Crystal & Space group & System & Method & Remark & Result \\
\hline
adsorbate-free Ru(0001) & - & O atom (bonded to C and Si) of intact adsorbed Si(nPr)(OMe)3, coverage 0.63 per nm² & r2SCAN ΔSCF on r2SCAN+rVV10 geometries & its lab check passed, but had no case like this & core-level O 1s binding energy (from the Fermi level, calibrated to one measured line) 533.11 eV \\
amorphous SiO2 bearing 4.1 fluorine atoms per square nanometer & - & C atom (bonded to 2 H and 2 C; C-C 1.52 Å) of intact adsorbed BuPO3H2, coverage 0.69 per nm² & HSE06 ΔSCF on r2SCAN+rVV10 geometries & not checked against measurements; one small patch, and a learned potential made the glass; the surface is metastable, as it has a lower form & core-level C 1s binding-energy shift (relative to C bonded to 2 H and 2 C in gaseous BuPO3H2, 1.52 and 1.52 Å from its heavy neighbours) 0.33 eV \\
amorphous multicomponent oxide with In, Ga and Zn cations in a mole ratio of 1:1:2 & - & Zn atom (neighbours O at 1.91, 1.98 and 2.05 Å; nearest metal In at 3.00 Å; 2.16 Å from the defect) at an O vacancy with one H 4.7 Å away (charge 0; as H on metal; the missing O was bonded to 1 In and 2 Zn; the metals nearest to the vacant site are In at 1.6 Å, Zn at 2.2 Å, Zn at 2.4 Å, Zn at 3.1 Å and Ga at 3.4 Å) & HSE06 on r2SCAN geometries & a learned potential made the glass; it may ionize in a larger cell; this form is never the stable one in HSE06 & net s spin on the atom (in its PAW sphere) 0.022 electrons; net p spin on the atom (in its PAW sphere) 0.021 electrons; net d spin on the atom (in its PAW sphere) 0.010 electrons \\
SiH3SiH2SiH2 adsorbed on the CO-precovered Si-terminated Mo3Si(110) surface (3.0 CO/nm²) & - & 1.35 nm² cell & r2SCAN+rVV10//rev-vdW-DF2 & the same calculation in rev-vdW-DF2 missed its lab check on clean surfaces & formation energy (against SiH4(g) and H2(g)) -2.00 eV \\
ligand-exchange pathway from Pt(CH3)F5 + Al(CH3)3 to Pt(CH3)2F4 + Al(CH3)2F in the gas phase & - & - & CCSD(T)//ωB97X-D3(BJ) & not checked against measurements; a large T1 diagnostic; a species has a lower, rearranged form; strong spin-orbit coupling is left out; a species is a high-lying triplet, not what would really form & reaction enthalpy at 298 K -452.6 kJ/mol \\
(Ba, Hf) co-substituted perovskite CaTiO3 (4 Ba on Ca sites and 4 Hf on Ti sites per 8 formula units) & - & one quasi-random cell, stress-free, space group P1, pseudocubic axes a ≤ b ≤ c & PBEsol on r2SCAN+rVV10 geometries & not checked against measurements & mean Born effective charge of Ti along a 6.13 e; mean Born effective charge of Ti along b 5.92 e; mean Born effective charge of Ti along c 5.26 e; mean Born effective charge of Hf along a 6.03 e; mean Born effective charge of Hf along b 6.03 e; mean Born effective charge of Hf along c 5.79 e \\
the gas-phase dissociation LaCp2H → LaCpH + Cp & - & - & B2GP-PLYP-D3(BJ)//ωB97X-D3(BJ) & not checked against measurements & bond dissociation energy at 0 K 4.55 eV \\
the reaction SiHCl3* → SiHCl2* + Cl* on Ni/Si-terminated NiSi(111) precovered with 7.8 Ni per nm² & - & 1.16 nm² cell & harmonic transition-state theory on RPBE//rev-vdW-DF2 & an adsorbed state may be short-lived; it may split as it lands; only an estimate, as no saddle converged & log10 of the forward rate constant in s⁻¹ (200 °C) 9.9; log10 of the forward rate constant in s⁻¹ (300 °C) 10.3; log10 of the forward rate constant in s⁻¹ (400 °C) 10.6 \\
Ge(100)-2×1 surface saturated with H–Ge–Ge–SH dimers, all oriented the same way within a row & - & Al atom (in C2H6Al; bonded to 2 C, and to 2 S of the surface) of the adsorbed product of the step S-H* + AlMe3 → S-AlMe2* + CH4, coverage 0.78 per nm² & r2SCAN+rVV10 & the product may have lower forms & bond length Al-C 1.95 Å; shortest bond length Al-S (to the surface) 2.28 Å; longest bond length Al-S (to the surface) 2.50 Å; height above the adsorbate-free surface's top heavy atom 1.1 Å \\
amorphous In-Ga-Zn oxide (In:Ga:Zn = 2:3:1) & - & Ga atom (bonded to 4 O; to 5 O without the defect; 3.00 Å from the defect) at interstitial H (charge -1; as H on metal; nearest metals Ga at 1.7 Å, In at 1.9 Å, Ga at 2.8 Å, Ga at 3.0 Å and Ga at 3.0 Å) & DFT-r2SCAN & not checked against measurements; a learned potential made the glass; usually not the lowest form at this charge; without the cell's charged background, about 0.2 eV higher per unit of positive charge; with the core hole its sign may differ & initial-state Ga 1s binding-energy shift (relative to its element's mean in the defect-free film) 0.22 eV; initial-state Ga 1s binding-energy shift (relative to the same atom without the defect) -0.06 eV \\
initially clean Cu(100) after adsorption of 15.8 F atoms per nm² & - & 1.01 nm² cell & r2SCAN+rVV10 & a rebuilt layer, which a real surface needn't reach & number of broken back bonds in the cell 19 \\
rock salt ZnO with Na on 16.7% of the cation sites and Ga on 16.7% of the cation sites & - & stress-free, one quasi-random Zn32Na8Ga8O48 cell & DFT (LDA) & the same calculation in r2SCAN+rVV10 missed its lab check & energy relative to the wurtzite phase 48.3 meV per formula unit \\
amorphous In-Ga-Zn oxide (In:Ga:Zn = 1:2:1) & - & O atom (neighbours Zn at 1.88 Å (which has 4 O), Zn at 1.96 Å (3 O), Ga at 1.98 Å (6 O), Zn at 2.09 Å (4 O); 2.62 Å from the defect) at interstitial H (charge -1; as H on metal; nearest metals Zn at 1.6 Å, Zn at 1.8 Å, Zn at 2.9 Å, In at 3.3 Å and Ga at 3.5 Å) & r2SCAN ΔSCF & not checked against measurements; a learned potential made the glass; usually not the lowest form at this charge; includes a lasting rearrangement of the glass; without the cell's charged background, about 0.2 eV higher per unit of positive charge & core-level O 1s binding-energy shift (relative to its element's mean in the defect-free film) -0.21 eV \\
the aqueous oxidation of the Ge-Ge bond of Ge(GeH3)3-GeH3 (a cluster model of germanium) by H2O2 with HF & - & 3 further explicit waters, etchant at 1 mol/L, its parts already together, one-step oxidation & r2SCAN-D4/SMD//B3LYP-D4 & this method missed its lab check & Gibbs energy of the reactant complex relative to the separated reactants (25 °C) 25.2 kJ/mol; Gibbs energy of the transition state relative to the separated reactants (2 Ge-O bonds form, Ge-Ge breaks, O-O breaks and H transfer, 25 °C) 101.3 kJ/mol; Gibbs energy of the product complex relative to the separated reactants (25 °C) -322.1 kJ/mol \\
hexagonal La2O3 & - & Ge_La–F_O, charge +1, spin 1/2, on the O site with 6 La at a mean 2.73 Å, about Cs symmetry, nucleus: La with 7 O at 2.34 to 2.69 Å, 3.47 Å from the atom with the most spin, mean of 2 alike & DFT-HSE06 & this charge is never the stable one; the isotropic part lacks core polarization & principal ¹³⁹La hyperfine value (smallest in size) 14.9 MHz; principal ¹³⁹La hyperfine value (middle in size) 15.4 MHz; principal ¹³⁹La hyperfine value (largest in size) 17.3 MHz \\
SiBr3Cl* decomposition to SiBr2Cl* + Br* on HfSi(210) & - & - & non-spin-polarized r2SCAN+rVV10//rev-vdW-DF2 & the same calculation in rev-vdW-DF2 missed its lab check; these minima needn't be the lowest & forward barrier from the local minimum just before the transition state 0.199 eV; reverse barrier from the local minimum just after the transition state 1.445 eV \\
cubic ZnS & - & V_S–Na_Zn, in its lowest form at each charge & DFT-r2SCAN & not checked against measurements & lowest principal value of the elastic dipole (positive if it expands the crystal) (charge -1, Fermi level at the valence band top) -9.9 eV; middle principal value of the elastic dipole (positive if it expands the crystal) (charge -1, Fermi level at the valence band top) -9.9 eV; highest principal value of the elastic dipole (positive if it expands the crystal) (charge -1, Fermi level at the valence band top) -3.0 eV \\
β-Si3N4 & - & Pd_Si defect, charge -1, spin 3/2, about Cs symmetry, nucleus: N with 2 Si at 1.68 Å and 1 Pd at 2.03 Å, 2.03 Å from the atom with the most spin & r2SCAN on HSE06 geometries & the ground state is unsure & quadrupole coupling eQVzz/h of ¹⁴N -2.00 MHz; net spin on the atom (in its Voronoi cell) 0.270 electrons \\
wurtzite BeO & P63mc & B on Be's site, net spin 0 μB at charge -3 and 1 μB at charge -4, in a metastable form at charge -3 & DFT-r2SCAN & the same atoms are lower as another defect; an unsure charge correction; such values missed their lab check & emission width at 0 K (hole capture at charge -4) 0.73 eV \\
the reaction ZrCl4* + H* → ZrCl3* + HCl* on Al-terminated D023-ZrAl3(110) & - & - & RPBE//rev-vdW-DF2 & this method puts whole depositions too far uphill & reaction energy (each species adsorbed separately) 2.01 eV \\
Zr at the Σ3 (111)[1-10] symmetric tilt grain boundary in fcc Rh & - & one solute atom per 0.75 nm² & DFT-r2SCAN & only its sign was checked against measurements; the host has moments that may be an artifact & Rice-Wang change in the work of separation per solute atom (negative if embrittling) (solute at its most stable site on either fracture surface) -0.31 eV; change in the work of separation per area (solute at its most stable site on either fracture surface) -0.07 J/m² \\
romarchite (SnO) & - & H_i defect, charge +1, C1 but nearly Cs symmetry & HSE06 at r2SCAN's lattice & the structure may be metastable in r2SCAN & bond length H-O (at the defect) 0.980 Å \\
aqueous cleavage of the Si-Si bond of SiH(NH2)2-SiH3 (a cluster model of silicon-rich nitride) by HF & - & 3 further explicit waters, etchant at 1 mol/L, associative path & B3LYP-D4/C-PCM & this method missed its lab check; probably overstates the barrier, as another protonated group would leave first & Gibbs energy rise at 25 °C (between the two points that set ωB97M-V's barrier) 58.7 kJ/mol \\
baddeleyite-type HfO2 & - & Sr_Hf–F_O, charge 0, spin 1/2, on the O site with 3 Hf at a mean 2.08 Å, about C1 symmetry, nucleus: Sr with 1 F at 2.30 Å and 6 O at 2.31 to 2.47 Å, part of the defect, 2.37 Å from the atom with the most spin & DFT-HSE06 & this charge is never the stable one; the isotropic part lacks core polarization & principal ⁸⁷Sr hyperfine value (smallest in size) -12.0 MHz; principal ⁸⁷Sr hyperfine value (middle in size) -12.0 MHz; principal ⁸⁷Sr hyperfine value (largest in size) -28.8 MHz \\
CCCHCHO(ads) → CHCHCC(ads) + O(ads) on the Ir(100) surface & - & - & RPBE//rev-vdW-DF2 & - & activation barrier from the adsorbed reactant 0.97 eV \\
(-111) face of bare monoclinic ZrO2 & - & ordered monolayer of the phosphonic acid C12H24F3O3P (R-PO(OH)2 → RPO3H* + H*, R = 12,12,12-trifluorododecyl, H* on a surface anion), 4.51 molecules per nm², 2 per cell & rev-vdW-DF2 & not checked against measurements; a proton has passed between the heads, so the equation gives their average form & reaction energy per molecule (from the uncoated surface and the gas, negative if favourable) -3.32 eV; reaction energy per area (from the uncoated surface and the gas, negative if favourable) -15.0 eV/nm² \\
HfI4 + SiF2 → Hf(SiF2I)I3 (insertion, gas phase) & - & - & collision-limit rate theory on PW6B95-D3(BJ)//ωB97X-D3(BJ) & the same calculation in ωB97M-V missed its lab check on rates; no saddle was found, and the real rate may be far lower; may be far slower at low pressure; the bond is only partly broken in the product & log10 of an upper bound on the rate constant in cm³ molecule⁻¹ s⁻¹ (100 °C, high-pressure limit) -9.6; log10 of an upper bound on the rate constant in cm³ molecule⁻¹ s⁻¹ (200 °C, high-pressure limit) -9.6; log10 of an upper bound on the rate constant in cm³ molecule⁻¹ s⁻¹ (300 °C, high-pressure limit) -9.9; log10 of an upper bound on the rate constant in cm³ molecule⁻¹ s⁻¹ (400 °C, high-pressure limit) -10.3 \\
amorphous InGaZnO4 (cooled at 3 K/ps) & - & In atom (bonded to 5 O; to 6 O without the defect; 2.00 Å from the defect) at an O vacancy (charge +2; the missing O was bonded to 2 In and 1 Ga; nearest metals In at 2.0 Å, Ga at 2.1 Å, Ga at 2.5 Å, In at 2.7 Å and Ga at 3.3 Å) & LAK on r2SCAN geometries & such values missed their lab check, which had only other elements; a learned potential made the glass & quadrupole coupling C_Q of ¹¹⁵In 321 MHz \\
the reaction Cu(hfac)(cod)(g) + 3 AlH3(N(CH3)3)(g) → CuAl2(s) + AlH2(hfac)(g) + cod(g) + 3 N(CH3)3(g) + 7/2 H2(g) & - & cod: 1,5-cyclooctadiene, hfac: hexafluoroacetylacetonate & r2SCAN+rVV10//rev-vdW-DF2 & this method missed its lab check, putting depositions too far uphill & electronic reaction energy -1.31 eV; reaction free energy with each gas at 1 bar (200 °C) -4.29 eV; reaction free energy with each gas at 1 bar (300 °C) -4.86 eV; reaction free energy with each gas at 1 bar (400 °C) -5.43 eV \\
a 3-atom Au cluster on Mo(110), with half a layer of O in threefold hollows (2×1) & - & lowest flat-lying form & r2SCAN+rVV10 & - & shortest Au-Au distance within the cluster 2.75 Å; shortest distance to a surface Mo atom 2.73 Å; net Bader charge on the cluster -0.90 e; net Hirshfeld spin moment on the cluster 0.0 μB; adhesion energy against the free cluster frozen in this shape (positive if bound) 7.06 eV \\
polar orthorhombic (Pca21) Hf0.5Zr0.5O2 with Ta on 12.5% of the cation sites and N on 6.25% of the anion sites & - & stress-free, one quasi-random Hf14Zr14Ta4O60N4 cell, uniform polarization reversal with the polar and spacer layers swapping roles & DFT-r2SCAN & not checked against measurements; another path to the same state is lower & switching barrier 69.6 meV per formula unit \\
rock-salt MgO & - & H_i–Ti_Mg, charge 0, spin 1/2, about Cs symmetry, nucleus: Mg with 1 H at 1.84 Å and 6 O at 2.09 to 2.26 Å, 2.87 Å from the atom with the most spin, mean of 2 alike & PBEsol on HSE06 geometries & the isotropic part lacks core polarization & isotropic ²⁵Mg hyperfine coupling a -0.03 MHz; axial ²⁵Mg hyperfine coupling b (A∥ = a + 2b) -0.28 MHz \\